r2SCAN meta-GGA run on symmetric Σ7 (321)[-111] tilt grain boundary in NiAl (CsCl structure) decorated with Ni on Al sites, boundary loaded with 3.26 solute atoms per nm² finished: smallest distance between two Ni atoms = 2.38 angstrom, nearest-neighbour Ni–Al spacing (minimum) = 2.41 angstrom, Q_Bader of solute Ni = -0.75 e, expansion normal to the boundary relative to the clean boundary = -0.15 angstrom
r2SCAN+rVV10 run on H–Si(100)(2×1) with one Si–H bond per dimer atom, C atom (in C4H10Al; bonded to 3 H and C; one of 2 alike) of the adsorbed product of the step Si-H* + AlEt3 → Si-AlEt2* + C2H6, at a coverage of 0.85/nm² (remark: the product may have lower forms) finished: interatomic distance between bonded C and H atoms = 1.09 angstrom, d(C–C) = 1.53 angstrom, height relative to the topmost heavy atom of the surface before adsorption = 3.8 angstrom
r2SCAN+rVV10 run on 4H-SiC (0001) surface with all dangling bonds capped by H, reaction SiCl2(g) + H* → SiHCl2* (insertion in a surface bond) at a surface Si atom, in-plane supercell area 0.98 nm² finished: ZPE shift of the forward reaction barrier, from the adsorbed state = -0.01 eV, zero-point correction to ETS, with the separated reactants as the zero of energy = -0.01 eV, zero-point correction to E_ads before reaction = 0.00 eV, change in the product's energy relative to the separated reactants on including ZPE = 0.05 eV
r2SCAN+rVV10//rev-vdW-DF2 run on CHCCHCCHCHO* on Ru(0001) (remark: the same calculation in rev-vdW-DF2 missed its lab check on binding energies) finished: free energy of adsorption with harmonic vibrational contributions at 200 °C and 10 Pa = -5.51 eV, free energy of adsorption with harmonic vibrational contributions at 300 °C and 10 Pa = -5.15 eV, free energy of adsorption with harmonic vibrational contributions at 400 °C and 10 Pa = -4.81 eV
DFT (PBEsol) run on Ni adatom on Ni-terminated δ-Ni2Si(100), lowest-energy termination, no surface reconstruction (remark: the same calculation in r2SCAN missed its lab check on pure metals' adatoms) finished: Em∥, migration barrier in the [010] direction = 1.15 eV, total activation energy of diffusion (E_form + E_mig) in the [010] direction, stoichiometric crystal at 300 °C = 1.59 eV, migration barrier along [010] relative to the lowest metastable state on the path = 0.61 eV
r2SCAN+rVV10 run on W (110), bare, reaction TaCl5 → TaCl4* + Cl* at a full inhibitor layer of (dimethylamino)trimethylsilane (bound by SiMe3(NMe2) → SiC5H14N* + ½ H2; 2.0 per nm²), less one molecule per cell,, in-plane cell area 1.48 nm² (remark: not checked against measurements) finished: apparent barrier (transition state vs. separated reactants) = -4.27 eV, ETS − EIS, with the adsorbed state as initial state (IS) = 0.88 eV, energy change of reaction from isolated reactants to adsorbed products = -5.48 eV
RPBE//rev-vdW-DF2 run on CH3CH2OH* on Cu(111) (remark: the same calculation in rev-vdW-DF2 missed its lab check) finished: chemisorption or physisorption energy (negative if bound) = 0.17 eV, E_form (ref. CH4(g), H2O(g), H2(g)) = 2.10 eV
rev-vdW-DF2 run on amorphous SiO2 with 4.1 OH per nm², band of the N-C stretch of CH2 bonded to C and N (mixed with the rock of CH3 bonded to C; C-C stretch of CH3 bonded to C; one mode per cell) at the reacting site after the step O-H* + Hf(NEtMe)4 → O-Hf(NEtMe)3* + HNEtMe, 1.5 nm² cell (remark: not checked against measurements; one small patch, and a learned potential made the glass; the product may have lower forms) finished: out-of-plane IR intensity per cell = 11 km/mol
DD-PBE0 run on O interstitial in amorphous In-Ga-O (In:Ga = 3:1), at the position where it settles into a peroxide moiety at charge 0, one O threefold coordinated by In at 2.13, 2.32 and 2.38 Å, the other twofold at 2.14 and 2.15 Å (remark: a learned potential made the glass; not checked against measurements, and a related check on crystals missed; a single hole may be bound too weakly; one site in one model; includes a lasting rearrangement of the glass) finished: transition level ε(0/-1) measured down from the CBM = 0.98 eV, transition level ε(-1/-2) measured down from the CBM = 1.42 eV, transition level ε(0/-1) measured from the VBM = 2.04 eV, transition level ε(-1/-2) measured from the VBM = 1.59 eV
r2SCAN meta-GGA run on cubic SiC (3C, F-43m) with 6.25% of the carbon atoms replaced by phosphorus (3.0×10²¹ cm⁻³), periodically repeated neutral dopants, lattice constants fixed at the undoped r2SCAN values, no SOC (remark: the same calculation in HSE06 missed its lab check) finished: electron optical mass (pristine host, rigid-band model, same carrier concentration) = 0.413 m₀, bare plasma energy for the same number of electrons in the rigid bands of the undoped host = 3.18 eV
RPBE on rescaled r2SCAN geometries run on Mo in Im-3m, #229, freestanding NW (wire axis ∥ [111], D = 1.18 nm), temperature 300 K, axial current flow, 19 atoms in the 1D unit cell (remark: not checked against measurements) finished: ballistic conductance Gb = 19.1 G₀, ballistic electrical conductance divided by cross-section area = 1.34 ×10¹⁵ S/m², ballistic G/A as a fraction of the bulk value = 1.10, bulk-normalized conductivity (CRTA, same τ as bulk) = 0.724
r2SCAN meta-GGA run on Cl interstitial in 5:1:3 (In:Ga:Zn) amorphous In-Ga-Zn oxide, charge -1, as a chloride ion, with Cl bonded to Zn at 2.25 Å, In at 2.64 Å, Zn at 2.66 Å (remark: a learned potential made the glass) finished: ω_max of the defect (harmonic, host fixed) = 299 1/cm, q_Bader of that Cl = -0.68 e
r2SCAN+rVV10 run on bilayer of α-In2Se3-type In2S3 (fourfold side down) in AbBcA AcCbA stacking, site letters run upward through the stack, cations lowercase and anions uppercase (remark: not checked against measurements; rough, as the gap is nearly or fully closed; a layer's own planes slip at some shifts, so it may keep its form only by symmetry) finished: energy relative to AbBcA BaAcB stacking = 91.65 meV per unit cell, interlayer distance between facing atomic planes = 3.787 angstrom, change in electrostatic potential from the bottom vacuum to the top vacuum = -3160.7 mV
optB88-vdW//rev-vdW-DF2 run on reaction 8/3 WSi2(s) + W(CO)6(g) → 3 SiO2(s) + 7/3 SiC(s) + 11/3 WC(s) (remark: this method missed its lab check, putting depositions too far uphill) finished: electronic energy change of the reaction, ΔE = -18.50 eV, free energy change of the reaction at 200 °C, 1 bar of each gas = -16.43 eV, free energy change of the reaction at 300 °C, 1 bar of each gas = -16.00 eV, free energy change of the reaction at 400 °C, 1 bar of each gas = -15.56 eV
scalar-relativistic r2SCAN run on Ti + I system (two neutral atoms in free space), lowest-energy electronic solution found, interaction potential in units of the bare nucleus–nucleus Coulomb energy (remark: not checked against measurements; r2SCAN's free Ti atom has a configuration that isn't the lowest in CCSD(T)) finished: screening function Φ(R = 1 Å) = 0.0107, screening function Φ(R = 1.1 Å) = 0.00788, screening function Φ(R = 1.2 Å) = 0.00573, screening function Φ(R = 1.3 Å) = 0.00423, screening function Φ(R = 1.4 Å) = 0.00307, screening function Φ(R = 1.5 Å) = 0.00220
r2SCAN meta-GGA run on amorphous In-Ga-Zn-O (In:Ga:Zn = 4:2:3), O atom (bonded to 1 In, 1 Ga and 1 Zn; 3.34 Å from the defect) at an O vacancy (charge 0; the missing O was bonded to 1 In, 1 Ga and 2 Zn; nearest metals Ga at 1.7 Å, Zn at 1.9 Å, Zn at 2.0 Å, In at 2.9 Å and Ga at 3.2 Å) (remark: not checked against measurements; a learned potential made the glass; with the core hole its sign may differ) finished: O 1s BE shift (initial state only) vs. mean O BE of the defect-free film = -0.46 eV, O 1s binding energy shift in the initial-state approximation, relative to the same atom without the defect = 0.05 eV